Simulation summary

Hf2SnSb3 in P-4m2, +2.25% biaxial strain in the (100) plane, other dimensions held by HSE (remark: without LO-TO splitting) → highest-frequency Γ mode without LO–TO splitting 185 1/cm
orthorhombic Ir5 Pt1 in Cmmm, under biaxial strain of -1% in the (001) plane by GGA-PBEsol (remark: without LO-TO splitting) → highest-frequency Γ mode without LO–TO splitting 205 1/cm
trigonal Al2 Lu1 Si2 in P-3m1, under biaxial strain of +1.6% in the (0001) plane by HSE (remark: without LO-TO splitting) → highest-frequency Γ mode without LO–TO splitting 374 1/cm
cubic Nb1 V4 Zr1 in F-43m, +0.5% [111] uniaxial strain by r²SCAN (remark: without LO-TO splitting) → highest-frequency Γ mode without LO–TO splitting 286 1/cm
rhombohedral Cl6 Na2 Pb1 Sr1 in R3, at the lattice parameters of Na2SrPbBr6 by r²SCAN (remark: without LO-TO splitting) → highest-frequency Γ mode without LO–TO splitting 199 1/cm
hexagonal Br6 Ca2 Sr1 in P-62m by HSE (remark: without LO-TO splitting) → highest-frequency Γ mode without LO–TO splitting 170 1/cm
MgCdZn2Se2S2 in C2, -0.75% biaxial strain in the (001) plane by r²SCAN (remark: without LO-TO splitting) → highest-frequency Γ mode without LO–TO splitting 360 1/cm
cubic Cd6 Hf1 O8 in Fm-3m by HISS (remark: without LO-TO splitting) → highest-frequency Γ mode without LO–TO splitting 635 1/cm
cubic F6 He2 Mg1 Ti1 in Fm-3m by GGA-PBEsol (remark: without LO-TO splitting) → highest-frequency Γ mode without LO–TO splitting 661 1/cm
orthorhombic Ca1 Cs2 S2 in Ibam by r²SCAN (remark: without LO-TO splitting) → highest-frequency Γ mode without LO–TO splitting 309 1/cm
hexagonal Ge1 Mn2 in P63/mmc by r²SCAN (remark: without LO-TO splitting) → highest-frequency Γ mode without LO–TO splitting 278 1/cm
hexagonal Ge1 Ru3 Si2 Ti3 in P-62m by PET-OMat-S (machine-learned potential) (remark: without LO-TO splitting) → highest-frequency Γ mode without LO–TO splitting 403 1/cm
GaSnSe3 in P-31m by LDA (remark: without LO-TO splitting) → highest-frequency Γ mode without LO–TO splitting 235 1/cm
rhombohedral Ba1 Cu1 Zn2 in R-3m by GGA-PBEsol (remark: without LO-TO splitting) → highest-frequency Γ mode without LO–TO splitting 198 1/cm
hexagonal Rb1 Se4 Tl1 Y2 in P-6m2 by r²SCAN (remark: without LO-TO splitting) → highest-frequency Γ mode without LO–TO splitting 230 1/cm
tetragonal Ba1 Si2 Sn1 Zn1 in I-4m2 by GGA-PBEsol (remark: without LO-TO splitting) → highest-frequency Γ mode without LO–TO splitting 377 1/cm
tetragonal Al2 Se4 Te1 in I4/m by LDA (remark: without LO-TO splitting) → highest-frequency Γ mode without LO–TO splitting 408 1/cm
orthorhombic Al3 Pt1 Ti1 W1 in Amm2, uniaxially strained by -3% along [010], zero transverse strain by r²SCAN (remark: without LO-TO splitting) → highest-frequency Γ mode without LO–TO splitting 396 1/cm
cubic Au1 Cd1 Ga1 Y1 in F-43m by PET-OMat-S (machine-learned potential) (remark: without LO-TO splitting) → highest-frequency Γ mode without LO–TO splitting 149 1/cm
rhombohedral Cs1 Se1 Te1 Y1 in R3m, at the lattice parameters of CsAcTeSe by r²SCAN (remark: without LO-TO splitting) → highest-frequency Γ mode without LO–TO splitting 159 1/cm
SbSCl in P3m1 by rev-vdW-DF2 (remark: without LO-TO splitting) → highest-frequency Γ mode without LO–TO splitting 283 1/cm
rhombohedral Mg1 Pb1 Se1 Te1 in R3m by LDA (remark: without LO-TO splitting) → highest-frequency Γ mode without LO–TO splitting 205 1/cm
hexagonal Ir2 Si1 in P-62m by HISS (remark: without LO-TO splitting) → highest-frequency Γ mode without LO–TO splitting 460 1/cm
tetragonal Al1 B4 N5 in I-4, 4 GPa by r²SCAN (remark: without LO-TO splitting) → highest-frequency Γ mode without LO–TO splitting 1061 1/cm